Computed values

## tetragonal Ba3Ga2O6 (I4/mmm), in the unit cell of Sr3Ga2O6
LDA results
computed Eg^dir: 1.836 eV

## Ba2MgP2 (Cmc21)
PET-MAD-S 1.6 (machine-learned potential) results
minimum optical phonon frequency ω_min at the Γ point (imaginary modes negative): 62.25 cm⁻¹
directionally averaged lattice thermal conductivity κL at 300 K: 2.582 W/m·K
isotopically pure lattice thermal conductivity κ_pure at 300 K, averaged over x, y and z: 2.607 W/m·K

## rhombohedral ZnAlPS (R3m)
r2SCAN results
volume: 20.0 Å³ per atom

## tetragonal Cu2InAlS4 (I-42m)
HSE12s results
volume: 20.0 Å³ per atom

## L12 Ni3In, [001] axis strained uniaxially by -2.4%
MACE-MPA-0 (machine-learned potential) results
minimum optical phonon frequency ω_min at the Γ point (imaginary modes negative): 115.8 cm⁻¹

## tetragonal ZrZn2Si (P4/mmm), in the unit cell of TiZn2Si
r2SCAN+D3(BJ)-ATM results
average DOS within approximately ±0.2 eV of the Fermi level: 0.200 states/eV per atom
Fermi-surface average of vF: 9.587 10⁵ m/s
Drude plasma energy ħω_p averaged over directions: 6.209 eV
free-carrier plasma energy in the ab plane: 6.619 eV
ħω_p,c: 5.297 eV
directionally averaged resistivity–mean free path product: 13.65 10⁻¹⁶ Ω m²

## rhombohedral Mo3N (R-3c), in the unit cell of Ti3N
HSE06 results
computed bandgap: 0.00 eV

## rhombohedral MgSnS3 (R-3)
HSE06+D3(BJ) results
computed Eg^dir: 2.737 eV
harmonic mean of the directional hole effective masses: 0.752 m0

## orthorhombic ordered Hf0.5Zr0.5O2 (Pmn2_1)
PBEsol results
volume: 9.9 Å³ per atom

## tetragonal PbTiO3, [100] axis strained uniaxially by -3.6%
AM05 results
E_strained − E_unstrained: 6.225 meV per atom
uniaxial stress (+ tensile, − compressive): -3.495 GPa

## monoclinic CsCoSe2 (C2/m)
HSE06 results
density ρ: 6.133 g cm⁻³
mean nearest-neighbor separation: 2.715 Å
average distance from Cs to its 6 nearest neighbors: 3.490 Å

## rhombohedral CdSnSeTe (R3m)
PBEsol results
E_f: -0.24 eV atom⁻¹

## monoclinic AlIn3Si2S2 (C2)
LDA results
remark: doubtful: it includes the strain energy of another functional's geometry
E_f: -0.24 eV atom⁻¹

## tetragonal ordered Zr2Ge0.5Si0.5 (I422), -4.5% biaxial strain in (100), no Poisson relaxation
HSE06 results
computed bandgap: 0.00 eV

## trigonal Ti5MoAl2C4 (P3m1)
PBEsol results
minimum optical phonon frequency ω_min at the Γ point (imaginary modes negative): 75.32 cm⁻¹
phonon-limited basal-plane resistivity at 300 K: 27.23 uOhm cm
ρph(300 K) along c: 165.0 uOhm cm
electron-phonon interaction constant lambda: 0.211
mean free path of electrons at 300 K: 9.762 nm

## trigonal Zr4In2BN (P-3m1)
MACE-MPA-0 (machine-learned potential) results
E_f: -0.76 eV atom⁻¹

## ZnCd4S2Se3 (R3m)
r2SCAN results
volume: 26.2 Å³ per atom

## tetragonal Cu2GaBS4 (I-42m)
r2SCAN results
minimum optical phonon frequency ω_min at the Γ point (imaginary modes negative): 101.2 cm⁻¹

## orthorhombic Pb4MgSe4Te (Imm2), in the unit cell of Hg4MgSe4Te
r2SCAN results
remark: without LO-TO splitting
highest optical phonon frequency at Γ: 421 cm⁻¹

## Hf2Sn (I4/mcm)
PET-OMat-S (machine-learned potential) results
bulk modulus K: 109 GPa

## tetragonal Pd2HgCu3 (P4/mmm)
PET-OMAD-S (machine-learned potential) results
remark: without LO-TO splitting
highest optical phonon frequency at Γ: 209 cm⁻¹

## tetragonal Rb2SeF4Br2 (I4/mmm)
HSE06 results
computed Eg^dir: 2.788 eV

## Ni5Al3 (Cmmm), -1% biaxial strain in the (100) plane
PBEsol results
average DOS within approximately ±0.2 eV of the Fermi level: 0.457 states/eV per atom
E_strained − E_unstrained: 1.298 meV per atom
half-trace of the in-plane stress tensor (compression negative): -1.992 GPa

## tetragonal TiRu4Al3 (P4/mmm)
PET-OMat-S (machine-learned potential) results
volume: 13.8 Å³ per atom